## Ca<sub>4</sub>Zn<sub>2</sub>N<sub>2</sub>BiSb (Pm, #6)
HSEsol results
calculated band gap: 0.6 eV

## Hf<sub>2</sub>TaNbCr<sub>2</sub>N<sub>6</sub> (C2, #5)
r²SCAN results
net magnetic moment: 0.4 μB/atom

## LiYF4 (I41/a), neutral Y vacancy, 24-atom cell, from the pure elements
HSE results
remark: doubtful: the cell, or its vacuum, may be too small for this result
formation energy: 20.8 eV

## LaYMg<sub>6</sub> (P4/mmm, #123)
HSE12 results
elastic constant C33: 58.37 GPa
elastic constant C44: 41.47 GPa
Poisson's ratio (Hill average): 0.217
longitudinal speed of sound in a polycrystal: 5.040 km/s
transverse speed of sound in a polycrystal: 3.029 km/s
elastic Debye temperature: 339.1 K

## rock-salt TiC (Fm-3m, #225), substitutional Ge on the Ti site, 1 out of 16
rev-vdW-DF2 results
remark: doubtful: it includes the strain energy of another functional's geometry
substitution energy: 6.3 eV

## Heusler MnCo2Si (Fm-3m), Ga substituting for Si, 1 in 8
PBEsol+DMFT results
largest lasting moment of a d shell in the paramagnet: 3.323 μB
largest instantaneous moment of a d shell: 3.520 μB

## In2Al6AsPSb6 (Cm)
SevenNet-0 (machine-learned potential) results
formation energy: -0.2 eV/atom

## HfNiP(11-20) slab (P6<sub>3</sub>/mmc, #194), t<sub>film</sub> = 7.4 Å
MS-PBEl results
work function: 3.9 eV

## Hf<sub>2</sub>TaS<sub>3</sub>Se<sub>3</sub> (R3, #146)
r²SCAN+rVV10 results
density of states within about 0.2 eV of the Fermi level: 0.397 states/eV per atom

## AgRh<sub>3</sub>Ni<sub>5</sub> (Fmm2, #42)
r²SCAN results
volume: 13 Å³/atom

## Sc2Au3Ag (P4mm)
SCAN+rVV10 results
remark: doubtful: it includes the strain energy of another functional's geometry
formation energy: -0.9 eV/atom

## HfPt<sub>3</sub>Pd<sub>4</sub>(010) slab (Immm, #71), t<sub>film</sub> = 6.0 Å
TM results
remark: doubtful: it includes the strain energy of another functional's geometry
surface energy: 2.4 J/m2

## A15 Nb<sub>3</sub>Al, substitutional Mg on the Al site, 1 out of 16
r²SCAN results
lattice constant a: 5.190 Å
mean distance from the doped site to its 12 nearest neighbours: 2.975 Å
change in volume per atom: 0.365 %

## K<sub>2</sub>H<sub>6</sub>SnO<sub>6</sub> (R-3, #148)
HSE results
lattice constant a: 6.746 Å
lattice constant c: 12.24 Å
expt.: a = 6.54 Å (Na2Sn(OH)6 type)

## NiSnSb(0001) slab (R-3m, #166), t<sub>film</sub> = 7.0 Å
GGA-PBEsol results
work function: 4.4 eV

## In<sub>7</sub>N<sub>2</sub>PAs<sub>4</sub> (Imm2, #44)
r²SCANh results
calculated gap between filled and empty levels: 0.051 eV

## CoNiCu3 (R3m), (11-20) surface, 5.0 Å film
SOGGA results
remark: doubtful: it includes the strain energy of another functional's geometry
surface energy: 2.4 J/m2

## Ti<sub>3</sub>ZnN (Cmcm, #63), substitutional Cu on the Zn site, doped with 25% copper
GGA-PBEsol results
density of states within about 0.4 eV of the Fermi level: 0.725 states/eV per atom

## Au3AgSn2 (Cmcm)
GGA-PBEsol results
remark: without LO-TO splitting
highest zone-center phonon frequency: 174 cm-1

## VMo<sub>2</sub>TaS<sub>8</sub> (P3m1, #156), neutral missing S atom (site 6 of 8), periodic cell with 36 atoms
rVV10 results
remark: doubtful
spin polarisation near the Fermi level: -16.01 %
net spin moment of the cell: 3.692 μB

## Hf<sub>2</sub>GaC (R3m, #160), substitutional Ge on the Ga site, 1 out of 7
r²SCAN+SOC results
density of states within about 0.4 eV of the Fermi level: 0.304 states/eV per atom

## KZrTe<sub>2</sub> (R3m, #160)
MACE-MPA-0 (machine-learned potential) results
shear modulus (Hill average): 16.45 GPa
Young's modulus (Hill average): 42.00 GPa
elastic constant C11: 48.68 GPa
elastic constant C12: 18.87 GPa
elastic constant C13: 22.65 GPa
elastic constant C33: 58.01 GPa

## Zr2Ru3NiSi2Ge (Amm2)
r²SCAN results
bulk modulus: 199 GPa

## Y<sub>6</sub>RuSb<sub>2</sub>(10-10) slab (P-62m, #189), t<sub>film</sub> = 21.1 Å
PET-MAD-S 1.6 (machine-learned potential) results
surface energy: 0.9 J/m2

## SnGeSe<sub>4</sub> (P2/m, #10), isolated sheet, 2L
r²SCAN+D3(BJ) results
cleavage energy: 0.3 J/m2

## CaCu<sub>2</sub>P<sub>2</sub>(100) slab (P4/nmm, #129), t<sub>film</sub> = 4.0 Å
GGA-PBEsol results
calculated band gap: 0.0 eV

## HfTiBi (Pnma, #62), neutral missing Bi atom, periodic cell with 24 atoms
GGA-PBEsol results
density of states within about 0.4 eV of the Fermi level: 0.921 states/eV per atom

## Co<sub>6</sub>Ni<sub>3</sub>Cu (Amm2, #38)
r²SCAN results
lattice constant a: 4.033 Å
lattice constant b: 12.32 Å
lattice constant c: 4.318 Å
density: 9.184 g/cm³
mean distance to the nearest neighbour: 2.445 Å
shortest distance between two atoms: 2.438 Å

## Mg<sub>2</sub>ZnS<sub>2</sub>Se(110) slab (Cmc2<sub>1</sub>, #36), t<sub>film</sub> = 6.0 Å
LDA results
surface energy: 0.6 J/m2

## MgZrNi<sub>2</sub>, thin (010)-oriented layer, ≈10-Å-thick layer with the outermost Mg substituted by Zn, indices in the ordered crystal's lattice basis
GGA-PBEsol results
mean distance to the nearest neighbour: 2.492 Å
height between the outermost atoms: 8.287 Å
distance from a replaced site to the nearest atom of the rest of the film: 2.439 Å

## MgCdSSe(110) slab (P4/mmm, #123), t<sub>film</sub> = 13.6 Å
HSE results
calculated band gap: 0.8 eV

## AsSeCl (P21/m), sheet, 2 layers
r²SCAN+D3(BJ) results
cleavage energy: 0.3 J/m2